Computed values

We ran r2SCAN+rVV10 on Pd_4 cluster adsorbed on Pt(111) (most stable structure located, not reacted with the substrate) (remark: this method missed its lab check; the program warned about an electronic state) and found that its cluster binding energy per atom vs. separated adatoms on the surface (positive = bound) is 0.19 eV, its E_detach (one atom to an isolated adatom) is 0.31 eV, its Eb = (E_slab + n E_atom − E_cluster/slab)/n is 3.97 eV and its fragmentation energy into adsorbed clusters of 2 and 2 atoms is 0.48 eV.

We ran RPBE-D3(0) on r2SCAN+rVV10 geometries on one Ne atom on free-standing monolayer h-BN with a 13-atom hole (the three rings about one B) whose 9 rim atoms each carry one H (remark: r2SCAN+rVV10 missed its lab check on the few such cases measured) and found that its physical adsorption energy (negative = energetically favorable) is -0.075 eV.

We ran r²SCAN on one additional Ar atom incorporated in an amorphous Ti₃₅Si₂₂N₄₃ matrix (in one cell, at the most stable site, with nearby atoms N 2.68, N 2.69, Ti 2.69, N 2.74, Ti 2.97, N 3.01, Ti 3.01, Ti 3.03, N 3.04, N 3.05, Ti 3.05, Ti 3.44 Å away) (remark: a most stable site has a host atom moved to another place, and a lower one may have been missed; a learned potential made the glass) and found that its frequency of the lowest of three localized Ar vibrations with the host held fixed is 147 1/cm, its partial-Hessian vibrational frequency (only the Ar atom displaced, middle of three modes) is 205 1/cm and its highest of the three Ar vibrational frequencies with host atoms fixed is 236 1/cm.

When an O atom (bonded to 2 In and 1 Zn; 2.57 Å from the defect) at interstitial H (charge -1; as a hydroxyl; nearest metals Zn at 2.3 Å, Ga at 2.6 Å, In at 2.7 Å, In at 2.7 Å and In at 2.8 Å) in amorphous mixed oxide of indium, gallium and zinc in the atomic proportions 1:2:1 is calculated with r²SCAN (remark: not checked against measurements; a learned potential made the glass; metals trap two of the electrons, and in HSE06 such forms are almost never as stable as charge +1; includes a lasting rearrangement of the glass; without the cell's charged background, about 0.2 eV higher per unit of positive charge; with the core hole its sign may differ), the initial-state contribution to the O 1s binding energy shift from the average over O atoms in the defect-free film is -0.60 eV and the initial-state contribution to the O 1s binding energy shift, referenced to the same atom with no defect present is 0.04 eV.

We ran PBE0-D3(BJ)//ωB97X-D3(BJ) on the gas-phase ligand exchange RhF6 + SiCl4 → RhClF5 + SiCl3F (remark: not checked against measurements) and found that its ΔH≠ at T = 298 K, quartet spin surface, step 2 of 2, relative to separated reactants is -33.3 kJ/mol.

We ran r²SCAN on an In atom (bonded to 6 O at 2.09 to 2.35 Å) in amorphous mixed oxide of indium, gallium and zinc in the atomic proportions 5:1:3 (defect-free, melt-quenched sample 6) (remark: such values missed their lab check, which had only other elements; a learned potential made the glass) and found that its ¹¹⁵In nuclear quadrupole coupling constant (C_Q) is -241 MHz and its ηQ is 0.67.

We ran HSE on Sc_Si–Oᵢ in 4H-SiC (4H polytype, charge 0, spin 1/2, on the quasi-cubic site of Si, about Cs symmetry, nucleus: Si with 4 C at 1.83 to 1.88 Å, 1.83 Å from the atom with the most spin, mean of 2 alike) (remark: the isotropic part lacks core polarization) and found that its ²⁹Si A-tensor principal component of least magnitude is 26.4 MHz, its ²⁹Si principal hyperfine coupling constant (intermediate in magnitude) is 28.0 MHz and its silicon-29 hyperfine interaction along the principal axis of strongest coupling is 29.5 MHz.

We ran r²SCAN on an O atom (bonded to 1 In and 2 Zn; 2.95 Å from the defect) at interstitial H (charge -1; as H on metal; nearest metals Zn at 1.6 Å, In at 2.0 Å, Zn at 2.4 Å, Zn at 2.7 Å and Zn at 3.1 Å) in amorphous In-Zn-O with In:Zn = 1:1 (remark: such values missed their lab check; a learned potential made the glass; usually not the lowest form at this charge; includes a lasting rearrangement of the glass) and found that its oxygen-17 quadrupolar coupling C_Q is -4.27 MHz and its ηQ is 0.75.

When the gas-phase H/Cl exchange between molybdenocene dihydride and TiCl₄, forming Cp2MoHCl and TiHCl₃ is calculated with ωB97M-V//ωB97X-D3(BJ) (remark: not checked against measurements), the enthalpy of reaction at 298 K is 99.7 kJ/mol, the free enthalpy of reaction ΔrG at 100 °C and 1 bar is 92.9 kJ/mol, the free enthalpy of reaction ΔrG at 200 °C and 1 bar is 91.2 kJ/mol, the free enthalpy of reaction ΔrG at 300 °C and 1 bar is 89.5 kJ/mol and the free enthalpy of reaction ΔrG at 400 °C and 1 bar is 87.8 kJ/mol.

We ran HSE06 on r2SCAN geometries on a Ga atom (bonded to 4 O; 3.85 Å from the defect) at an O vacancy holding one H (charge +1; as H on metal; the missing O was bonded to 2 Ga and 1 Zn; nearest metals Ga at 2.0 Å, Ga at 2.0 Å, Zn at 2.6 Å, Ga at 3.1 Å and Ga at 3.3 Å) in amorphous Ga-Zn-O with Ga:Zn = 5:1 (remark: such values missed their lab check; a learned potential made the glass) and found that its C_Q (e²qQ/h) of ⁷¹Ga is 21.1 MHz.

We ran r²SCAN on an O atom (bonded to 1 In, 1 Ga and 1 Zn; 3.30 Å from the defect) at an O vacancy with one H 2.1 Å away (charge -1; as H on metal; the missing O was bonded to 2 In, 1 Ga and 1 Zn; the metals nearest to the vacant site are In at 1.3 Å, In at 2.1 Å, Ga at 2.3 Å, Zn at 2.7 Å and Ga at 3.4 Å) in a-InGaZnO₄ obtained at a quenching rate of 3 K ps⁻¹ (remark: not checked against measurements; a learned potential made the glass; metals trap two of the electrons, and in HSE06 such forms are almost never as stable as charge +1; without the cell's charged background, about 0.2 eV higher per unit of positive charge; with the core hole its sign may differ) and found that its initial-state contribution to the O 1s binding energy shift from the average over O atoms in the defect-free film is -0.10 eV and its initial-state contribution to the O 1s binding energy shift, referenced to the same atom with no defect present is -0.15 eV.

When an O atom (bonded to 3 In and 1 Ga; 2.65 Å from the defect) at an O vacancy holding two H (charge +2; as one H on metal and a hydroxyl; the missing O was bonded to 3 In and 1 Ga; nearest metals In at 2.1 Å, In at 2.2 Å, Ga at 2.4 Å, In at 2.4 Å and Ga at 3.7 Å) in amorphous mixed oxide of indium, gallium and zinc in the atomic proportions 3:2:1 is calculated with HSE06 on r2SCAN geometries (remark: such values missed their lab check; a learned potential made the glass; the sign means little, as η is near 1), the oxygen-17 quadrupolar coupling C_Q is -1.86 MHz.

When a Ga atom (neighbours O at 1.82, 1.86, 1.88 and 1.88 Å; nearest metal Ga at 2.98 Å) in amorphous In-Ga-O with In:Ga = 1:2 (defect-free, melt-quenched sample 5) is calculated with HSE06 ΔSCF on r2SCAN geometries (remark: not checked against measurements; a learned potential made the glass), the Ga 2p core-level binding energy shift relative to the Ga average in the defect-free film is -0.06 eV.

When the recoil ejection of AlF from the surface of initially bare Al(110), then modified (added F: 6.7 per nm²) (kick along the outward normal to the group AlF as a whole with ligands that it shared with its neighbours, which has 7 Al-Al and 1 F-Al bonds to the surface and whose Al lies 3.85 Å below the highest atom, 0.90 nm² cell at 0 K, one trajectory after a recoil of 4.446 eV) is calculated with r2SCAN molecular dynamics, the ΔPE at 13.79 fs is 0.80 eV, the ΔPE at 26.03 fs is 1.80 eV, the ΔPE at 47 fs is 2.58 eV, the ΔPE at 79.69 fs is 2.68 eV, the ΔPE at 128.72 fs is 3.35 eV and the ΔPE at 171.22 fs is 3.45 eV.

We ran LAK on r2SCAN geometries on an H atom (of a hydroxyl; nearest O at 0.969 and 3.08 Å; its O has In at 2.21 Å (which has 6 O), In at 2.24 Å (6 O), In at 2.25 Å (6 O); H at 1.64 Å) at two interstitial H from a split H2 (charge 0; as one H on metal and a hydroxyl; the metals nearest to either H are In at 1.7 Å, In at 2.7 Å, In at 2.8 Å, In at 2.9 Å and In at 3.2 Å) in amorphous In₂O₃ (remark: such values missed their lab check, which had only other elements; a learned potential made the glass; includes a lasting rearrangement of the glass) and found that its nuclear quadrupole coupling constant C_Q of ²H is 0.284 MHz and its ηQ is 0.02.

We ran HSE06-D3(BJ)//r2SCAN+rVV10 on the etch step (*GeH)(*Si)2Si(OH) + HF(g) + H2O(g) → (*GeH)(*Si)SiF(OH) + *SiH + H2O(g) (HF breaking the Si-Si back bond, with H2O as the proton's relay) on Si₀.₅Ge₀.₅(100) surface with OH on the Si atom and H on the Ge atom of every dimer, on alternating sides of the dimer row (reactant geometry at Si: r(Si–O) = 1.66, r(Si–Si) = 2.35 and 2.36, r(Si–Ge) = 2.47 Å, scissile bond 2.35 Å, A_cell = 1.22 nm²) (remark: r2SCAN+rVV10 missed its lab check on barriers; one random arrangement of the alloy; other bonds change too) and found that its activation barrier relative to the adsorbed reactants is 1.71 eV, its barrier height relative to the separated reactants is 0.49 eV, its reverse activation energy relative to the adsorbed products is 1.52 eV and its ΔE_overall (maximum of later-state minus earlier-state energy, incl. desorption) is 1.71 eV.

When a regular Si atom (as a self-trapping site) near the interface of amorphous HfO2 on amorphous SiO2 (a-SiO₂ side, 2.2 Å from interface 1, site with 4 O nearest neighbors) is calculated with HISS (remark: one site in one model; shallow levels aren't counted; a charge that is stable in HSE06 wasn't tried in r2SCAN), the most stable defect charge state with the Fermi energy at the amorphous HfO₂ valence-band edge is 0.00 e and the q(EF = E_CBM), a-HfO₂ is -2 e.

We ran HSE on the point defect Ni_Cd in Cd1 Mg3 Te4 [P-43m] (ordered phase of the alloy) (remark: this method missed its lab check) and found that its maximum stable charge state is 0.00 e and its lowest value of q among the stable charge states is -1 e.

When gaseous RhMeF (name: fluoro(methyl)rhodium) is calculated with binary-encounter-Bethe (BEB) theory on Hartree-Fock orbitals with an ωB97M-V threshold (remark: not checked against measurements), the total electron impact ionisation cross-section at 10 eV is 0.0386 Å².

When one impact of a neutral 25 eV Ar atom on initially bare Si(100), with buckled dimers (p(2×2)), after adding 16.9 F per nm² (incident along the normal, aimed at a point 0.1 Å from the highest Si atom, on a line that passes 1.43 Å from F 0.7 Å above the top and 1.53 Å from F 0.7 Å above the top, slab at 0 K, depths below the host's highest atom, negative above it) is calculated with r2SCAN molecular dynamics (remark: the total energy wasn't well conserved; one trajectory, not a mean), the ΔPE at 1.2 fs is -0.03 eV, the ΔPE at 7.1 fs is 0.13 eV, the ΔPE at 13 fs is 1.67 eV, the ΔPE at 20.4 fs is 9.92 eV, the ΔPE at 24.6 fs is 14.22 eV and the ΔPE at 50.2 fs is 10.28 eV.

We ran PBEsol on HSE06 geometries on Ga_Al–Y_Al in Al1 N1 (charge +1, spin 1/2, about C1 symmetry, nucleus: Al with 4 N at 1.85 to 1.90 Å, 5.23 Å from the atom with the most spin) (remark: the isotropic part lacks core polarization) and found that its ²⁷Al isotropic hyperfine coupling constant is 2.40 MHz and its b(²⁷Al) = (A∥ − A_iso)/2 is -0.19 MHz.

We ran r2SCAN on r2SCAN+rVV10 geometries on a free-standing (101) film of 6 cation layers cut from tetragonal (P42/nmc) ZrO2 (indexed on a 3.6 × 3.6 × 5.2 Å cell, 1×2 cell, bare, doped with 2 Al for Zr and 1 O vacancy per 91 Å² cell, dopants in the outermost cation layer) (remark: not checked against measurements) and found that its dopant solution energy with corundum Al2O3 and monoclinic ZrO₂ as reservoirs is 0.519 eV per Al and its change in vacuum-level offset upon doping (face nearer the dopants minus far face) is 0.07 eV.

When an additional bismuth atom in the amorphous Ru₅₀Ti₅₀ matrix (inserted into the largest voids, then relaxed, average over sites) is calculated with r²SCAN (remark: this method missed its lab check; a learned potential made the glass; other atoms move most in some hops; single hops understate the barrier to diffusion), the lowest barrier for a single hop is 0.78 eV.

We ran optB88-vdW//rev-vdW-DF2 on the reaction MoCp(CO)2(NO)* → Mo(cyclo[CCHCHCHCH])(CO)2(NO)* + H* on Mo(110) precovered with 4.6 NH per nm² (1.75 nm² cell) (remark: the same calculation in rev-vdW-DF2 missed its lab check on clean surfaces' barriers; the barrier may be far too high, as the path may not begin at the reactant's lowest pose) and found that its transition-state energy referenced to the vapor-phase reactant is -4.03 eV and its ΔETS relative to the clean surface (gas-phase reference for both) is -0.11 eV.

We ran r²SCAN on Si on Sb's site in zinc-blende GaSb [F-43m] (charge -1) and found that its 4-atom average of the Ga net atomic charge (Bader) at 2.4 Å from the defect center is 0.27 e and its 12-atom average of the Sb net atomic charge (Bader) at 4.3 Å from the defect center is -0.32 e.

When AlBr₂Cl(ads) → AlBrCl(ads) + Br(ads) on Al-terminated D023-ZrAl₃(110) is calculated with RPBE//rev-vdW-DF2 (remark: this method puts whole depositions too far uphill), the reaction energy at infinite separation of the adsorbed species is -0.18 eV.

When the product complex of the gas-phase ligand exchange RhCl3 + BBr3 → RhBrCl2 + BBr2Cl (singlet) is calculated with ωB97M-V//ωB97X-D3(BJ) (remark: not checked against measurements; a ground state's spin is unsure), the enthalpy relative to the separated reactants at 298 K is -120.6 kJ/mol.

We ran DD-PBE0 on HSE06 geometries on Si on Hf's site next to Si on Hf's site in HfZrO4 [Pc] (polar orthorhombic phase, Hf and Zr in alternate (001) planes, charge -1, spin 1/2, about C1 symmetry, nucleus: Hf with 7 O at 2.04 to 2.33 Å, 3.53 Å from the atom with the most spin) (remark: hardly checked against measurements for such a metal; this charge is never the stable one; the isotropic part lacks core polarization) and found that its isotropic hyperfine coupling constant of ¹⁷⁷Hf is 7.67 MHz and its ¹⁷⁷Hf dipolar HFC A_dip (A∥ = A_iso + 2A_dip) is -0.36 MHz.

When an In atom (bonded to 4 O at 2.04 to 2.10 Å) in amorphous mixed oxide of indium, gallium and zinc in the atomic proportions 2:1:3 (defect-free, melt-quenched sample 3) is calculated with HSE06 on r2SCAN geometries (remark: such values missed their lab check, which had only other elements; a learned potential made the glass), the ¹¹⁵In nuclear quadrupole coupling constant (C_Q) is -164 MHz.

When a Co atom (bonded to 3 C and N, and to 2 Ir of the surface) of intact adsorbed Co(CO)3(NO) on Ir(111) surface with a 1/4 ML (2×2) oxygen overlayer in fcc hollow sites (surface coverage 0.98 nm⁻²) is calculated with RPBE ΔSCF on r2SCAN+rVV10 geometries (remark: not checked against measurements; partly dissociated, with a bond stretched by over 18%; at best metastable, as a reacted form is lower; less sure for a transition metal in a compound), the vacuum-referenced Co 2p3/2 BE shift (WF of the adsorbate-free surface added) from Co coordinated to N and 3 C in Co(CO)₃(NO) vapor is -2.63 eV.

When a symmetric Σ7 (321)[-111] tilt grain boundary in RuAl (CsCl structure) decorated with Ti on Al sites (solute coverage of 1.0 nm⁻²) is calculated with LAK + Landauer transport (remark: the same calculation in r2SCAN missed its lab check on pure metals' clean boundaries; the solute hardly binds there; the solute's site lies off the boundary plane; may not be converged), the change in specific resistance relative to the clean grain boundary is 0.16 fΩ m², the specific resistance is 1.34 fΩ m², the mean reflection coefficient for electrons is 64.7 % and the Landauer conductance per unit area is 0.4814 ×10¹⁵ S/m².

When Y- and Cl-doped o-ZrO₂ (Pca2₁), Y on 6.25% of cation sites and Cl on 3.12% of anion sites (fully relaxed, single Zr₃₀Y₂O₆₂Cl₂ SQS) is calculated with r²SCAN, the mean static dielectric constant at fixed strain is 27.0, the static dielectric constant along the long a axis at fixed strain is 22.9, the constant-strain static dielectric constant, b-axis component is 28.5 and the ε33^S (static, polar axis c) is 29.4.